| Crystal | Functional | Remark | Result |
|---|---|---|---|
| single Sr atom on Se-deficient freestanding monolayer InSe, one Se atom removed from the top surface | rev-vdW-DF2 on r2SCAN+rVV10 geometries | not checked against measurements; a trap on the path costs more to leave; leaving the opening costs more | Eb(top→bottom) through the sheet, referenced to the landing site 0.74 eV; Eb(bottom→top) through the sheet, referenced to the landing site 1.36 eV |
| K adatom on free-standing 1H-MoTe2 monolayer with a Mo monovacancy | r2SCAN+rVV10 | not checked against measurements; assumes that the spin changes freely | barrier to cross the sheet from its landing position 2.89 eV |
| one Pb atom on free-standing graphene with a six-atom hole (one ring) whose 6 rim atoms each carry one F | rev-vdW-DF2 on r2SCAN+rVV10 geometries | not checked against measurements; a trap on the path costs more to leave | barrier to cross the sheet from its landing position 0.81 eV |
| one Pb atom on free-standing monolayer 1T-HfS2 with two S vacancies, one in each face and as close as they can be | r2SCAN+rVV10 | not checked against measurements; assumes that the spin changes freely | barrier to cross the sheet from its landing position 1.16 eV |
| one Ti adatom on freestanding perfect h-BN monolayer with the in-plane lattice expanded by 6% biaxially | HSE06+rVV10 on r2SCAN+rVV10 geometries | not checked against measurements; assumes that the spin changes freely | barrier to cross the sheet from its landing position 3.08 eV |
| single Cd atom on suspended single-layer 1T-ZrS2 with one V_S in the top face | rev-vdW-DF2 on r2SCAN+rVV10 geometries | not checked against measurements; assumes that the spin changes freely | Eb(top→bottom) through the sheet, referenced to the landing site 3.15 eV; Eb(bottom→top) through the sheet, referenced to the landing site 2.41 eV |
| one Au atom on free-standing single-layer 1H-MoS2 with 2 S vacancies at nearest separation across the two faces, at +4% (tensile) biaxial strain | r2SCAN+rVV10 | not checked against measurements; leaving the opening costs more | barrier to cross the sheet from its landing position 1.04 eV |
| single O atom on a pristine freestanding 1H-WSe2 monolayer | HSE06-D3(BJ) on r2SCAN+rVV10 geometries | r2SCAN+rVV10 missed the one such barrier measured; a lower site may be missing; a trap on the path costs more to leave; the highest hop lies on one face, not in the crossing; partly strain, at r2SCAN+rVV10's lattice constant | Ea for sheet penetration from the landing site 1.76 eV |
| one Pb atom on free-standing monolayer 1H-TaS2 with O in place of one S of the upper face | RPBE on rev-vdW-DF2 geometries | not checked against measurements | Eb(top→bottom) through the sheet, referenced to the landing site 5.15 eV; Eb(bottom→top) through the sheet, referenced to the landing site 5.20 eV |
| one Pt atom on free-standing pristine monolayer 1H-WSe2, at 4% biaxial tension | rev-vdW-DF2 on r2SCAN+rVV10 geometries | not checked against measurements; the top is a crossing of two electronic states; a trap on the path costs more to leave; assumes that the spin changes freely | barrier to cross the sheet from its landing position 1.11 eV |
| one V atom on free-standing monolayer 1H-MoSe2 with O in place of one Se of the upper face | r2SCAN+rVV10 | not checked against measurements; a trap on the path costs more to leave; assumes that the spin changes freely | Eb(top→bottom) through the sheet, referenced to the landing site 2.00 eV; Eb(bottom→top) through the sheet, referenced to the landing site 1.55 eV |
| one vanadium atom on free-standing monolayer 1H-TaS2 with oxygen in place of one sulfur of the upper face | r2SCAN+rVV10 on rev-vdW-DF2 geometries | not checked against measurements; noisy, as this method makes the sheet falsely magnetic | Eb(top→bottom) through the sheet, referenced to the landing site 2.95 eV; Eb(bottom→top) through the sheet, referenced to the landing site 2.69 eV |